Simulation summary

HSE06 run on NbRu₃Al₂ (#65) finished: lowest ω_opt(Γ) (< 0 if imaginary) = 135.3 1/cm
PET-MAD-S 1.6 (machine-learned potential) run on beta-MoB (Cmcm) finished: lowest ω_opt(Γ) (< 0 if imaginary) = 197.7 1/cm
MACE-MPA-0 (machine-learned potential) run on Mg₃Zr₂TiN₆ (#12) finished: lowest ω_opt(Γ) (< 0 if imaginary) = -101.3 1/cm
PBEsol run on Nb5Ag (Cmmm), -3% uniaxial strain along [100] finished: lowest ω_opt(Γ) (< 0 if imaginary) = 103.9 1/cm
PBEsol run on MgZn₂In₂Se₆ (#1), +2% biaxial strain in the (100) plane finished: lowest ω_opt(Γ) (< 0 if imaginary) = 44.24 1/cm
PET-OMat-S (machine-learned potential) run on Au₂Zn (#36) finished: lowest ω_opt(Γ) (< 0 if imaginary) = 35.12 1/cm
PET-MAD-S 1.6 (machine-learned potential) run on Sn₅GeSi₃C (#8), at 1 GPa finished: lowest ω_opt(Γ) (< 0 if imaginary) = 51.09 1/cm
SevenNet-0 (machine-learned potential) run on Ru₅Al₂ (#166) finished: lowest ω_opt(Γ) (< 0 if imaginary) = 51.31 1/cm
PBEsol run on Mo2GaC MAX phase (P63/mmc), -2% uniaxial strain along [1-100] finished: lowest ω_opt(Γ) (< 0 if imaginary) = 79.70 1/cm
MACE-MPA-0 (machine-learned potential) run on GaAl₃N₂As₂ (#8) (remark: doubtful: it relaxed to a cell whose proportions differ from the given one's by over 8%) finished: lowest ω_opt(Γ) (< 0 if imaginary) = 67.17 1/cm
PBEsol run on Li₂TlI₃ (#115), at 3 GPa finished: lowest ω_opt(Γ) (< 0 if imaginary) = 15.86 1/cm, orientationally averaged electronic relative permittivity εr,∞ = 4.926, long-wavelength index of refraction (isotropic average) = 2.220, signed birefringence (nε − nω) = -0.107
r²SCAN run on Cd₂Zn₃S₂Se₃ (#160), -2% biaxial strain in the (11-20) plane finished: lowest ω_opt(Γ) (< 0 if imaginary) = 27.36 1/cm
HSE06 run on C40 vanadium disilicide (#180), -1% biaxial strain in the (11-20) plane finished: lowest ω_opt(Γ) (< 0 if imaginary) = 166.5 1/cm
HISS run on ordered Hf₀.₅Zr₀.₅Au (#47) finished: lowest ω_opt(Γ) (< 0 if imaginary) = 67.04 1/cm
PBEsol run on ScNbAs (#129) finished: lowest ω_opt(Γ) (< 0 if imaginary) = 132.6 1/cm
r²SCAN run on CuAl₂Se₃I (#8) finished: lowest ω_opt(Γ) (< 0 if imaginary) = 41.00 1/cm, orientationally averaged electronic relative permittivity εr,∞ = 5.791, long-wavelength index of refraction (isotropic average) = 2.406
HSEsol run on LiGaSeS (#24), -1.5% biaxial strain in the (001) plane finished: lowest ω_opt(Γ) (< 0 if imaginary) = 87.32 1/cm
PET-OMat-S (machine-learned potential) run on ThTlInF₆ (#174), -1.5% biaxial strain in the (0001) plane finished: lowest ω_opt(Γ) (< 0 if imaginary) = 11.61 1/cm
PBEsol run on In₃Ga₂B₂As₇ (#160), on the lattice of In3Ga2B2P7 finished: lowest ω_opt(Γ) (< 0 if imaginary) = 15.59 1/cm
r2SCAN+D3(BJ) run on V₂TiS₅Te (#156) finished: lowest ω_opt(Γ) (< 0 if imaginary) = 22.39 1/cm
HSE06 run on Ti₃Zn₂Ga (#123), -1.5% biaxial strain in the (001) plane finished: lowest ω_opt(Γ) (< 0 if imaginary) = 104.2 1/cm
PBEsol run on Ga₄BAs₅ (#119), -2% uniaxial strain along [100] finished: lowest ω_opt(Γ) (< 0 if imaginary) = 57.85 1/cm
PBEsol+D3 run on Ba₂AuP (#225) finished: lowest ω_opt(Γ) (< 0 if imaginary) = 67.96 1/cm
HSE06 run on In₂Ti₂O₇ (#12), -3% biaxial strain in the (001) plane, other dimensions held finished: lowest ω_opt(Γ) (< 0 if imaginary) = 82.41 1/cm
PBEsol run on wolframite-type MgMoO4 (P2/c) finished: lowest ω_opt(Γ) (< 0 if imaginary) = 109.7 1/cm
r2SCAN+D3(BJ) run on SNF (#114), at 4 GPa finished: lowest ω_opt(Γ) (< 0 if imaginary) = 76.84 1/cm
r²SCAN run on HfV₂Rh₉ (#164), +1.6% biaxial strain in the (0001) plane, other dimensions held finished: lowest ω_opt(Γ) (< 0 if imaginary) = 72.74 1/cm
PBEsol run on RbCuO (#139) finished: lowest ω_opt(Γ) (< 0 if imaginary) = 48.30 1/cm
LDA run on ScInS2 (P63/mmc) finished: lowest ω_opt(Γ) (< 0 if imaginary) = 38.63 1/cm
r²SCAN run on BaCuBSe₃ (#12), at 6 GPa finished: lowest ω_opt(Γ) (< 0 if imaginary) = -49.44 1/cm
PBEsol run on SbAsO₄ (#88) finished: lowest ω_opt(Γ) (< 0 if imaginary) = -51.05 1/cm, orientationally averaged electronic relative permittivity εr,∞ = 6.305, long-wavelength index of refraction (isotropic average) = 2.511, signed birefringence (nε − nω) = -0.048
EAM (force field) run on Zr₂PdAl₃ (#166), -1.5% uniaxial strain along [1-100] (remark: doubtful: it relaxed to a cell whose proportions differ from the given one's by over 8%) finished: lowest ω_opt(Γ) (< 0 if imaginary) = 81.25 1/cm